DFT results

* PtMgSi (F-43m, cubic): PBEsol+SOC single-crystal elastic constant C44 30.62 GPa, Poisson's ratio (Hill) 0.381, polycrystalline longitudinal sound velocity 4.537 km/s, transverse elastic wave velocity in the polycrystal 1.991 km/s, Debye temperature (elastic) 259.3 K
* Ga5N2PAs2 (Cm, monoclinic): DFT (LDA) (remark: doubtful: it includes the strain energy of another functional's geometry) E_f -0.31 eV atom⁻¹
* SnAg2Au (P3m1, trigonal): DFT-PBEsol single-crystal elastic constant C44 -3.09 GPa, ħω_p (directional average) 8.411 eV, Drude plasma frequency for light polarized in the basal plane 8.829 eV, Drude plasma frequency for light polarized along c 7.505 eV, ⟨ρλ⟩ (orientational average) 9.057 10⁻¹⁶ Ω m², basal-plane resistivity scaling figure of merit (ρ_0λ) 8.118 10⁻¹⁶ Ω m²
* PbSnGe3Si3 (Pm, monoclinic), (001) plane strained biaxially by +0.8%: WC energy relative to the unstrained structure 1.225 meV/atom, mean biaxial stress (tension positive) 0.901 GPa